Calculations on rhombohedral Bi3SbSe6 (R3m, no. 160) with LDA (remark: without LO-TO splitting) yield a top optical phonon of 197 cm⁻¹. When BaS2 (YbS2 type, C2/c) is measured, the density is 3.84 g/cm³ (single crystal, X-ray density, X-ray diffraction). With PBEsol, we obtain for orthorhombic BaS2 (Cmcm, no. 63) a density of 3.634 g/cm³, a mean distance to the nearest neighbour of 2.472 Å, a lattice constant a of 5.316 Å, a lattice constant b of 11.55 Å, a lattice constant c of 5.997 Å and a mean distance from the S site to its first shell of neighbours of 2.119 Å. Calculations on trigonal ordered Sn0.25Si0.75 (P3m1, no. 156) with r²SCAN yield a density of states within about 0.4 eV of the Fermi level of 0.139 states/eV per atom. Calculations on tetragonal Ba2O6SnTi (P4mm, no. 99) with r²SCAN yield an energy relative to the Amm2 structure of -2.42 meV/atom.